## K3RbIn2Sb2 [Pm]
MACE-MPA-0 (machine-learned potential) results
Voigt–Reuss–Hill shear modulus: 7.82 GPa
isotropic Young's modulus in the Voigt–Reuss–Hill (VRH) scheme: 19.48 GPa
Voigt-Reuss-Hill Poisson ratio ν_VRH: 0.246
longitudinal acoustic velocity (polycrystalline average): 2.531 km s⁻¹
transverse acoustic velocity vT in polycrystalline form: 1.470 km s⁻¹
θD from the mean sound velocity: 143.5 K

## K2Na2SiCN4 [Cm]
DFT-PBEsol results
remark: doubtful
average ε∞: 3.306
long-wavelength refractive index n∞ averaged over polarisation directions: 1.818

## AuSnSb [P213]
DFT-PBEsol results
longitudinal acoustic velocity (polycrystalline average): 3.390 km s⁻¹
transverse acoustic velocity vT in polycrystalline form: 1.544 km s⁻¹
θD from the mean sound velocity: 178.7 K

## NbIrSn [F-43m], under biaxial strain of +0.8% in the (001) plane
DFT (r2SCAN) results
calculated band gap: 0.83 eV

## BaSr3Zn2 [P4mm]
hybrid DFT (HSE06) results
remark: without LO-TO splitting
maximum zone-center phonon frequency (no LO-TO splitting): 109 cm-1

## AgAuAl2O4 [P-6m2]
DFT-PBEsol results
elastic stiffness coefficient c13: 90.18 GPa
elastic stiffness coefficient c33: 502.9 GPa
elastic stiffness coefficient c44: 26.31 GPa
Voigt-Reuss-Hill Poisson ratio ν_VRH: 0.331

## PbSnSSe [Pmm2]
DFT-PBEsol results
volume: 26.5 Å3/atom

## monoclinic Y2O3 [C2/m], +2.25% strain applied along the [100] axis
HSE06+BSE results
binding energy Eb of the lowest-energy direct exciton: 0.601 eV
index of refraction at 589 nm (excitons included): 2.074
experimental value: unstrained Y2O3 (B, C2/m): refractive index 1.97 (at 589 nm)